First-principles data

the Sb2Se5Te(100) surface (space group Cmcm) was studied in r2SCAN+rVV10, where its surface energy γ equals 0.16 J/m². the NO3TaTi3(210) surface (space group Amm2) was studied in r²SCAN, where its surface energy γ equals 1.99 J/m². Within LDA, the Ru4Sc2WZr(01-18) surface (space group R-3m) is found to have a surface energy γ of 2.55 J/m². The (100) surface of B2 FeCo (space group Pm-3m) was studied in r2SCAN+rVV10, where its surface energy γ equals 3.31 J/m². Within r²SCAN, the (110) surface of Nb4PS4 (space group I4/mcm) is found to have a surface energy γ of 0.01 J/m². the Au5Cu2Ni(031) surface (space group Pbam) (NSP calculation) was studied in r²SCAN, where its surface energy γ equals 1.21 J/m². The (112) surface of LiMo3B8 (space group C2/m) was studied in r²SCAN, where its surface energy γ equals 1.82 J/m². the O10RuTi4(100) surface (space group P42/mnm) was studied in r²SCAN, where its surface energy γ equals 1.09 J/m².